Formula & Space group & Case & Method & Remark & Result \\
\hline
Mo1 P1 & P$\bar{6}$m2 & vacancy-mediated migration of tin, substitutional on the Mo site, paired with V_Mo & r2SCAN & a structure wasn't relaxed in its final electronic state & net Bader charge of the Sn atom in the transition state 0.90 e; transition-state tin magnetic moment 0.01 Bohr magnetons; relaxation volume at the saddle point 15.8 Å³; nearest tin-phosphorus distance at the transition state 2.55 Å; nearest tin-molybdenum distance at the transition state 2.94 Å \\
Sn interstitial in a-Ir$_{45}$Ta$_{55}$ & - & relaxed from the largest voids, site-averaged & r2SCAN & a learned potential made the glass & net atomic charge of Sn at its resting site from Bader analysis 0.04 e; Bader volume of Sn at its equilibrium site 17.8 Å³; μ(Sn) at the equilibrium site 0 Bohr magnetons; minimum interatomic distance to Sn at its resting site 2.59 Å \\